optB88-vdW//r2SCAN+rVV10 run on amorphous SiO2 with 4.1 OH per nm², reaction O-H* + Si3H8 → O-SiH(SiH3)2* + H2, 1.45 nm² cell (remark: r2SCAN+rVV10 missed its lab check on barriers; one patch of a glass that a learned potential made; the slab has a lower form) finished: transition-state energy relative to the adsorbed state = 1.69 eV, transition-state energy relative to the separated reactants = 0.79 eV